First-principles data

Task: estimate the r²SCAN result for AgTcO2F4 (space group P-421m).
Answer: ρ 4.31 g/cm^3, E_compound − E_competing phases -22 meV atom⁻¹ and atomisation energy per atom 4.03 eV per atom

Q: What does r²SCAN give for Dy3Rh2PdBi3 (space group P-62m)?
A: The ρ is 11.66 g/cm^3, the E_compound − E_competing phases is 83 meV atom⁻¹ and the DOS at EF is 0.48 per eV per atom.